With CAM-B3LYP, we obtain for ZnCdSnGeAs₄ (P1) (remark: doubtful: it includes the strain energy of another functional's geometry) an energy of mixing from ZnCdGe2As4 and ZnCdSn2As4 in the P1 structure of 6.920 meV/atom.